Computed values

Calculations on ordered ScTa₀.₅Nb₀.₅O₄ (P2, no. 3) with GGA-PBE yield a calculated density of 5.698 g/cc, an average nearest-neighbor distance of 1.961 Å, a cell length a of 4.842 Å, a b-axis lattice constant of 5.755 Å, a c-axis lattice parameter of 5.143 Å and an angle β between the conventional lattice vectors a and c of 91.23 deg.
With GGA-PBEsol, we obtain for ordered Al₀.₇₅Ga₀.₂₅N (P-43m, no. 215) a calculated density of 4.010 g/cc, an average nearest-neighbor distance of 1.902 Å, a cell length a of 4.407 Å, an average distance from Ga to its 4 nearest neighbors of 1.949 Å and an average distance from Al to its 4 nearest neighbors of 1.895 Å.
As measured, TiO2 (orthorhombic) has a density of 4170 kg/m³ (293 K). Calculations on TiO₂ (P3₂21, no. 154) with GGA-PBEsol yield a calculated density of 2.244 g/cc, an average nearest-neighbor distance of 1.808 Å, a cell length a of 5.713 Å, a c-axis lattice parameter of 6.273 Å and an average distance from Ti to its 4 nearest neighbors of 1.808 Å.
With r²SCAN+D3(BJ), we obtain for ordered PtTe₀.₅S₁.₅ (P-3m1, no. 164) a calculated density of 8.142 g/cc, an average nearest-neighbor distance of 2.437 Å, a cell length a of 7.273 Å, a c-axis lattice parameter of 5.466 Å, an average distance from S to its 3 nearest neighbors of 2.394 Å and an average distance from Te to its 3 nearest neighbors of 2.682 Å.
With GGA-PBEsol, we obtain for Sn4S5TeSe2 (Cm) a calculated density of 5.076 g/cc, an average nearest-neighbor distance of 2.628 Å, a cell length a of 12.75 Å, a b-axis lattice constant of 7.685 Å, a c-axis lattice parameter of 7.404 Å and an angle β between the conventional lattice vectors a and c of 123.9 deg.
With r²SCAN, we obtain for ordered Sn₁.₅Si₃.₅C (Cm, no. 8) a calculated density of 4.370 g/cc, an average nearest-neighbor distance of 2.148 Å, a cell length a of 16.83 Å, a b-axis lattice constant of 3.227 Å, a c-axis lattice parameter of 8.374 Å and an angle β between the conventional lattice vectors a and c of 105.5 deg.
With GGA-PBE, we obtain for Na4Ta3SbO12 (P-1) a calculated density of 6.540 g/cc, an average nearest-neighbor distance of 2.080 Å, a cell length a of 5.513 Å, a b-axis lattice constant of 5.572 Å, a c-axis lattice parameter of 7.839 Å and an average distance from Ta to its 6 nearest neighbors of 1.996 Å.
With r²SCAN, we obtain for ZrGeHf₄O₁₂ (I222, no. 23) a calculated density of 4.346 g/cc, an average nearest-neighbor distance of 1.881 Å, a cell length a of 6.005 Å, a b-axis lattice constant of 10.38 Å, a c-axis lattice parameter of 13.12 Å and an average distance from Ge to its 4 nearest neighbors of 1.741 Å.
With GGA-PBE, we obtain for LiI₃O₈ (P-4, no. 81) a calculated density of 4.558 g/cc, an average nearest-neighbor distance of 1.885 Å, a cell length a of 7.949 Å, a c-axis lattice parameter of 5.946 Å and an average distance from Li to its 4 nearest neighbors of 2.199 Å.
With GGA-PBEsol, we obtain for Na₂TeO₃ (P-3, no. 147) a calculated density of 4.079 g/cc, an average nearest-neighbor distance of 2.067 Å, a cell length a of 5.772 Å, a c-axis lattice parameter of 6.253 Å and an average distance from Na to its 6 nearest neighbors of 2.515 Å.
With r²SCAN+rVV10, we obtain for ordered W₀.₂₅Mo₀.₇₅Te₀.₂₅SSe₀.₇₅ (Pm, no. 6) a calculated density of 6.640 g/cc, an average nearest-neighbor distance of 2.460 Å, a cell length a of 5.640 Å, a b-axis lattice constant of 3.268 Å, a c-axis lattice parameter of 13.09 Å and an angle β between the conventional lattice vectors a and c of 91.54 deg.
With GGA-PBEsol, we obtain for NdYTa₂O₈ (P2, no. 3) a calculated density of 7.987 g/cc, an average nearest-neighbor distance of 1.987 Å, a cell length a of 5.153 Å, a b-axis lattice constant of 5.506 Å, a c-axis lattice parameter of 5.337 Å and an angle β between the conventional lattice vectors a and c of 96.95 deg.
Calculations on CsRb3Li2In2Cl12 (R3m) with r²SCAN yield a calculated density of 3.248 g/cc, an average nearest-neighbor distance of 2.739 Å, a cell length a of 7.213 Å, a c-axis lattice parameter of 36.02 Å, an average distance from Cs to its 12 nearest neighbors of 3.659 Å and an average distance from Rb to its 12 nearest neighbors of 3.634 Å.
Calculations on CoRhAgCu (P1, no. 1) with GGA-PBEsol yield a calculated density of 10.48 g/cc, an average nearest-neighbor distance of 2.514 Å, a cell length a of 4.503 Å, a b-axis lattice constant of 5.269 Å, a c-axis lattice parameter of 5.384 Å and an average distance from Co to its 12 nearest neighbors of 2.643 Å.
Calculations on ordered Sn₀.₃₇₅Ge₀.₆₂₅ (P-43m, no. 215) with GGA-PBE yield a calculated density of 5.246 g/cc, an average nearest-neighbor distance of 2.597 Å, a cell length a of 6.106 Å, an average distance from Ge to its 4 nearest neighbors of 2.626 Å and an average distance from Sn to its 4 nearest neighbors of 2.677 Å.
Calculations on Ti6BGaSi (P-6) with GGA-PBEsol yield a calculated density of 5.003 g/cc, an average nearest-neighbor distance of 2.479 Å, a cell length a of 6.804 Å, a c-axis lattice parameter of 3.277 Å, an average distance from Si to its 9 nearest neighbors of 2.625 Å and an average distance from Ga to its 9 nearest neighbors of 2.687 Å.
With GGA-PBEsol, we obtain for PbCdSnSe₃ (Cm, no. 8) a calculated density of 7.261 g/cc, an average nearest-neighbor distance of 2.893 Å, a cell length a of 18.23 Å, a b-axis lattice constant of 4.178 Å, a c-axis lattice parameter of 8.337 Å and an angle β between the conventional lattice vectors a and c of 103.5 deg.
With GGA-PBE, we obtain for ordered Cu₂Zn₀.₅Hg₀.₅SiSe₄ (C2, no. 5) a calculated density of 5.532 g/cc, an average nearest-neighbor distance of 2.396 Å, a cell length a of 8.019 Å, a b-axis lattice constant of 11.27 Å, a c-axis lattice parameter of 8.023 Å and an angle β between the conventional lattice vectors a and c of 90.02 deg.
With GGA-PBEsol, we obtain for NbTa₂TiO₈ (P-1, no. 2) a calculated density of 7.652 g/cc, an average nearest-neighbor distance of 2.005 Å, a cell length a of 4.826 Å, a b-axis lattice constant of 5.648 Å, a c-axis lattice parameter of 5.651 Å and an average distance from Ti to its 6 nearest neighbors of 2.011 Å.
Calculations on ordered Mg₀.₈₇₅Zn₀.₁₂₅S₀.₇₅Se₀.₁₂₅Te₀.₁₂₅ (Cm, no. 8) with GGA-PBEsol yield a calculated density of 2.783 g/cc, an average nearest-neighbor distance of 2.447 Å, a cell length a of 27.32 Å, a b-axis lattice constant of 4.066 Å, a c-axis lattice parameter of 7.057 Å and an angle β between the conventional lattice vectors a and c of 105.0 deg.
With GGA-PBE, we obtain for CuAu-ordered Al₀.₅Ga₀.₅N a calculated density of 4.625 g/cc, an average nearest-neighbor distance of 1.923 Å, an average distance from Ga to its 4 nearest neighbors of 1.969 Å and an average distance from Al to its 4 nearest neighbors of 1.907 Å.
Calculations on ordered Sc₀.₅Ga₀.₅BN₂ (C2, no. 5) with GGA-PBEsol yield a calculated density of 4.672 g/cc, an average nearest-neighbor distance of 1.694 Å and an average distance from Sc to its 4 nearest neighbors of 2.085 Å.
Calculations on Nb3W5 (Im-3m) with GGA-PBEsol yield a calculated density of 15.28 g/cc, an average nearest-neighbor distance of 2.765 Å, a cell length a of 6.385 Å, an average distance from Nb to its 8 nearest neighbors of 2.765 Å and an average distance from W to its 8 nearest neighbors of 2.765 Å.
Calculations on InAg₂AuO₂ (P2₁/m, no. 11) with GGA-PBE yield a calculated density of 7.696 g/cc, an average nearest-neighbor distance of 2.119 Å, a cell length a of 4.844 Å, a b-axis lattice constant of 7.911 Å, a c-axis lattice parameter of 6.310 Å and an angle β between the conventional lattice vectors a and c of 92.98 deg.
With GGA-PBE, we obtain for Li₄H₃O₃Cl (P2₁/m, no. 11) a calculated density of 1.511 g/cc, an average nearest-neighbor distance of 1.460 Å, a cell length a of 5.409 Å, a b-axis lattice constant of 7.436 Å, a c-axis lattice parameter of 6.262 Å and an angle β between the conventional lattice vectors a and c of 94.27 deg.
With GGA-PBE, we obtain for TaPO5 (P4/nmm) a calculated density of 5.645 g/cc, an average nearest-neighbor distance of 1.622 Å, a cell length a of 6.514 Å, a c-axis lattice parameter of 4.047 Å and a mean nearest-neighbour (NN) separation for tantalum of 1.826 Å.
Calculations on ordered Hf₀.₅Ti₀.₅Ta₀.₅Nb₀.₅O₄ (Cmm2, no. 35) with GGA-PBE yield a calculated density of 7.245 g/cc, an average nearest-neighbor distance of 2.029 Å, a cell length a of 6.801 Å, a b-axis lattice constant of 6.810 Å, a c-axis lattice parameter of 6.217 Å and an average distance from Nb to its 6 nearest neighbors of 2.058 Å.
Calculations on ordered Mg₀.₂₅Hg₀.₅Zn₀.₂₅Te (I-4, no. 82) with DFT-LDA yield a calculated density of 6.591 g/cc, an average nearest-neighbor distance of 2.673 Å, a cell length a of 6.305 Å, a c-axis lattice parameter of 12.69 Å and an average distance from Hg to its 4 nearest neighbors of 2.795 Å.
Calculations on MnFePdNiPt₄ (Amm2, no. 38) with GGA-PBE yield a calculated density of 15.19 g/cc, an average nearest-neighbor distance of 2.669 Å, a cell length a of 3.874 Å, a b-axis lattice constant of 7.641 Å, a c-axis lattice parameter of 7.801 Å and an average distance from Ni to its 12 nearest neighbors of 2.708 Å.
With GGA-PBE, we obtain for GeCSi₆ (R3, no. 146) a calculated density of 3.198 g/cc, an average nearest-neighbor distance of 2.135 Å, an average distance from Ge to its 4 nearest neighbors of 2.281 Å and an average distance from C to its 4 nearest neighbors of 2.015 Å.
Calculations on In8P3NAs4 (R3m) with GGA-PBEsol yield a calculated density of 5.438 g/cc, an average nearest-neighbor distance of 2.454 Å, a cell length a of 8.287 Å, a c-axis lattice parameter of 20.41 Å, an average distance from P to its 4 nearest neighbors of 2.561 Å and an average distance from N to its 4 nearest neighbors of 2.277 Å.
With r²SCAN, we obtain for ordered Sn₀.₁₂₅Ge₀.₂₅Si₀.₆₂₅ (Amm2, no. 38) a calculated density of 3.749 g/cc, an average nearest-neighbor distance of 2.400 Å, a cell length a of 3.981 Å, a b-axis lattice constant of 7.975 Å, a c-axis lattice parameter of 11.29 Å and an average distance from Ge to its 4 nearest neighbors of 2.456 Å.